amorphous SiO2, reaction Si-O + HF → Si-F + H-O of one molecule with one Si-O bond, at one 1.62 Å bond picked as typical, with the attacked Si bonded to 4 O, and the leaving O to 2 Si at an angle of 128° to the bond by r²SCAN+rVV10 (remark: this method missed its lab check on reaction energies; a learned potential made the glass) → free energy of reaction (each gas at 1 bar, 25 °C) 0.73 eV, free energy of reaction (each gas at 1 bar, 400 °C) 1.29 eV, free energy of reaction (each gas at 1 bar, 900 °C) 2.00 eV
hydroxylated monoclinic ZrO$_{2}$($\bar{1}$11) surface bearing 4.5 bridging OH/nm², after 0.8 OH/nm² were substituted by Cl, reaction OH(surface) + HCl(g) → Cl(surface) + H2O(g), 1.33 nm² surface cell by HSE06//r²SCAN+rVV10 (remark: not checked against measurements) → mean reaction energy (from zero up to this coverage) -0.65 eV
H-covered Si(001)-2×1, reaction GeCl2(g) + H* → GeHCl2* (insertion in a surface bond) at a surface Si atom, 2.36 nm² cell by transition-state theory on HSE06-D3(BJ)//r²SCAN+rVV10 with a ωB97M-V cluster correction (remark: not checked against measurements) → log10 of the rate of crossing the barrier in s⁻¹ (from the gas at 1 Torr, per free site, 400 °C) -4.5, log10 of the rate of crossing the barrier in s⁻¹ (from the gas at 1 Torr, per free site, 600 °C) -3.1, log10 of the rate of crossing the barrier in s⁻¹ (from the gas at 1 Torr, per free site, 800 °C) -2.2, log10 of the rate of crossing the barrier in s⁻¹ (from the gas at 1 Torr, per free site, 1000 °C) -1.6, log10 of the rate constant of crossing the barrier in s⁻¹ (from the adsorbed state, 400 °C) 2.8, log10 of the rate constant of crossing the barrier in s⁻¹ (from the adsorbed state, 600 °C) 5.0
underdense amorphous InGaZnO$_{4}$ of density 5.24 g/cm³, Ga atom (neighbours O at 1.91, 1.92, 1.95 and 2.12 Å; H at 1.57 Å; nearest metal Zn at 2.89 Å; 1.57 Å from the defect) at an O vacancy holding one H (charge -1; as H on metal; the missing O was bonded to 2 Ga and 1 Zn; nearest metals Zn at 1.5 Å, Ga at 1.7 Å, Ga at 2.1 Å, In at 3.3 Å and In at 3.8 Å) by DFT-r2SCAN (remark: not checked against measurements; a learned potential made the glass; metals trap two of the electrons, and in HSE06 such forms are almost never as stable as charge +1; without the cell's charged background, about 0.2 eV higher per unit of positive charge; with the core hole its sign may differ) → initial-state Ga 1s binding-energy shift (relative to its element's mean in the defect-free film) -0.16 eV, initial-state Ga 1s binding-energy shift (relative to the same atom without the defect) -0.46 eV
Zn substitutional at the Mo site of freestanding single-layer 2H-MoSe$_{2}$ by DFT-HSE06 (remark: the spin is unsure; may be a broken-symmetry spin state; such sites, shapes and spins missed their lab check) → net spin moment (charge -2) 2 μB
aqueous Si–O bond cleavage by H2O, assisted by H$_{2}$SO$_{4}$, in the low-k organosilicate model cluster Si(CH$_{3}$)(OH)$_{2}$-OSiH$_{3}$, associative route in 1 M pre-associated etchant with 3 extra explicit solvent waters, an alternative to the lowest-lying route located by PBE0-D3(BJ)/SMD//B3LYP-D4 (remark: this method missed its lab check) → Gibbs energy barrier at 25 °C (largest rise from the reactants or any minimum reached first) 84.4 kJ/mol
SiH$_{3}$Cl/Ru(0001), clean surface, coverage 0.99 per nm², reacted: split into SiCl (on Ru) and 3 × H (on Ru), 3 Si-H bonds opened by r²SCAN+rVV10 → nonlocal dispersion term of the adsorption energy -0.38 eV
bond scission in MoO(NH)(OH)* to give MoO(OH)* and NH* on a β-Mo$_{2}$N(001) slab terminated by Mo and N atoms by optB88-vdW//rev-vdW-DF2 (remark: the same calculation in rev-vdW-DF2 missed its lab check) → activation barrier from the adsorbed reactant 0.81 eV
the reaction CH3C(CH2)N* → CH3C(CH)N* + H* on Al-terminated Al3Ta(110) by harmonic transition-state theory on optB88-vdW//rev-vdW-DF2 (remark: the same calculation in rev-vdW-DF2 missed its lab check on barriers) → log10 of the forward rate constant in s⁻¹ (200 °C) -0.3, log10 of the forward rate constant in s⁻¹ (300 °C) 2.0, log10 of the forward rate constant in s⁻¹ (400 °C) 3.6, log10 of the backward rate constant in s⁻¹ (300 °C, per site at unit coverages) 4.2
MoOBr* on Mo(110) by detailed balance with unit sticking on RPBE//rev-vdW-DF2 (remark: the same calculation in rev-vdW-DF2 missed its lab check on binding energies) → log10 of the desorption rate constant in s⁻¹ (200 °C) -29.5, log10 of the desorption rate constant in s⁻¹ (300 °C) -21.1, log10 of the desorption rate constant in s⁻¹ (400 °C) -15.2
amorphous HfO$_{2}$ with 6.7 OH/nm², reaction [C4H10O3P]H* + MoCl5 → [C4H10O3P]MoCl4* + HCl at a full inhibitor layer of butylphosphonic acid (bound by BuPO3H2 + OH* → PC4H10O3* + H2O; 3.3 per nm²), 1.19 nm² periodic slab, gas held at 10 Pa by transition-state theory on r²SCAN+rVV10 (remark: not checked against measurements; an unconfirmed saddle; one patch of a glass that a learned potential made; with estimated vibrations) → log10 of the prefactor of the reaction from the adsorbed state in s⁻¹ (400 °C) 12.2, log10 of the rate constant of the reaction from the adsorbed state in s⁻¹ (400 °C) 6.5
β-Si$_{3}$N$_{4}$(0001) with 6.0 NH$_{2}$/nm² and 6.0 NH/nm², band of the antisymmetric C-H stretch of CH3 bonded to Si (6 modes per cell) at the reacting site after the step N-H* + SiMe3Cl → N-SiMe3* + HCl, cell area 1.5 nm² by DFT-PBEsol (remark: the product may have lower forms) → mean length of the stretching bonds 1.104 Å
CNC(CH3)NCO on Ir(111) by r²SCAN+rVV10//rev-vdW-DF2 (remark: the same calculation in rev-vdW-DF2 missed its lab check) → formation energy (against CH4(g), NH3(g), H2O(g) and H2(g)) 5.46 eV
HfCl$_{4}$ on AlN(0001) where each top Al atom carries either NH$_{2}$ (three in four) or NH$_{3}$ (one in four), coverage 1.00 × 10¹⁴ cm⁻², molecular state by r²SCAN+rVV10 (remark: the slab has an unscreened polarization field) → deformation energy of the surface 2.72 eV, deformation energy of the adsorbate 3.71 eV, interaction energy of the deformed adsorbate and surface -8.14 eV, nonlocal dispersion term of the adsorption energy -0.59 eV, zero-point energy change on adsorption 0.03 eV, highest harmonic wavenumber of the adsorbate 299 cm-1
bis(1-dimethylamino-2-methyl-2-propoxo)nickel adsorbed on bare Cu(111), coverage 0.67 × 10¹⁴ cm⁻², molecular state by vdW-DF2 (remark: the same calculation in r2SCAN+rVV10 missed its lab check; partly dissociated, with a bond stretched by over 18%) → adsorption energy (negative if bound) -0.78 eV
reaction Ti(N(CH3)2)3Cp(g) + 3 Al(CH3)3(g) → Al3Ti(s) + 3 CH3NCH2(g) + 7 C2H4(g) + 7/2 H2(g) by ωB97M-V with measured sublimation enthalpies and rev-vdW-DF2's formation energy of the solid (remark: this method missed its lab check) → reaction enthalpy at 298 K 8.00 eV
process e⁻ + SnCl(NH$_{2}$)$_{2}$ → SnCl(NH$_{2}$)⁻ + NH$_{2}$ (DEA, gas phase) by B2GP-PLYP-D3(BJ)//ωB97X-D3(BJ) (remark: not checked against measurements) → thermochemical threshold energy at 0 K 0.30 eV
Rh [No. 225], point defect Cl$_\text{i}$ by RPBE + defect scattering theory → residual resistivity in the dilute limit 4.77 μΩ cm per at.%
interstitial H near the interface of amorphous HfO2 on monolayer WSe2, 0.3 Å into the monolayer WSe2 from interface 1, bonded to 1 O at charge +1, bonded to 1 Hf at charge -1 by HSE06+D3(BJ) (remark: one site in one model; its depth differs with its charge; this method missed its lab check) → effective correlation energy U (charge 0) -2.65 eV
zinc blende SiC, point defect P$_\text{C}$ by DD-RSH-CAM (remark: a further charge may be stable; this method missed its lab check) → highest stable charge 1 e, lowest stable charge 0.00 e
Σ7 (41-50)[0001] symmetric tilt grain boundary in hcp Hf by RPBE (remark: the same calculation in r2SCAN missed its lab check; a lower structure may exist; may depend on the cell's size; the boundary is a wide layer) → grain boundary energy 0.723 J/m²
gas-phase ligand exchange Al(CH3CH(CH3)O)(CH3)2 + Zn(C2H5)2 → Al(CH3CH(CH3)O)(C2H5)(CH3) + Zn(C2H5)(CH3) by collision-limit rate theory on r²SCAN-D4//ωB97X-D3(BJ) (remark: not checked against measurements; no saddle was found, and the real rate may be far lower) → log10 of an upper bound on the rate constant in cm³ molecule⁻¹ s⁻¹ (100 °C, high-pressure limit) -9.8, log10 of an upper bound on the rate constant in cm³ molecule⁻¹ s⁻¹ (200 °C, high-pressure limit) -9.8, log10 of an upper bound on the rate constant in cm³ molecule⁻¹ s⁻¹ (300 °C, high-pressure limit) -9.8, log10 of an upper bound on the rate constant in cm³ molecule⁻¹ s⁻¹ (400 °C, high-pressure limit) -9.7
HF$_{2}$⁻-mediated Si–O bond scission in the SiO$_{2}$ model cluster SiF$_{3}$-OSi(OH)F$_{2}$ in water, associative attack at 1 molar etchant, with 3 more water molecules included explicitly by PBE0-D3(BJ)/SMD//B3LYP-D4 (remark: this method missed its lab check) → Gibbs energy barrier at 25 °C (largest rise from the reactants or any minimum reached first) 23.1 kJ/mol, log10 of the Eyring rate per bond in s⁻¹ (25 °C, 1 mol/L of etchant) 8.7
gaseous Al(CH3)ClI, 10 Pa in 100 Pa N$_{2}$ by unimolecular rate theory on r²SCAN-D4//PBE0-D3(BJ) (remark: the same calculation in ωB97M-V missed its lab check on main-group rates) → log10 of an upper bound on the total one-step unimolecular decomposition rate in s⁻¹ (100 °C) -26.4, log10 of an upper bound on the total one-step unimolecular decomposition rate in s⁻¹ (200 °C) -17.3, log10 of an upper bound on the total one-step unimolecular decomposition rate in s⁻¹ (300 °C) -11.5, log10 of an upper bound on the total one-step unimolecular decomposition rate in s⁻¹ (400 °C) -7.5, temperature at which an upper bound on the total one-step unimolecular decomposition rate reaches 0.01 s⁻¹ 640 °C